Crystal; Symmetry; System; Theory; Remark; Q at fixed vacancy concentration [eV]
ScAl; Pm-3m; Ge migration by the vacancy mechanism, on Al's site, paired with a vacancy of Al; r²SCAN; "this method missed its lab check; the whole cell distorts, so it may depend on the cell's size; an upper bound"; 2.46